Calculated properties

With r2SCAN+U, we obtain for nickel fluorosilicate (space group P-31c) a mean Bader charge (Ni) of 1.57 e, a mean Bader charge (Si) of 3.42 e and a mean Bader charge (F) of -0.83 e.

Calculations on Cs6K3GaSb4 (space group P63/mmc) with r2SCAN+rVV10 shifted to the HSE06 gap yield a refractive index at 589 nm (across c) of 3.43 and a refractive index at 589 nm (along c) of 2.69.

With r2SCAN meta-GGA, we obtain for Ce3Y5N8 (space group R-3m) a formation energy of -1.85 eV/atom.

With r2SCAN meta-GGA, we obtain for PdPt7Ge2Bi2 (space group I4/mmm) a field gradient Vzz (Ge) of -10.9 ×10²¹ V/m², a field gradient's asymmetry (Ge) of 0.00, a quadrupole coupling size (Ge) of 51.6 MHz, a highest NQR line (Ge) of 8.60 MHz, a field gradient Vzz (Bi) of -6.37 ×10²¹ V/m² and a field gradient's asymmetry (Bi) of 0.00.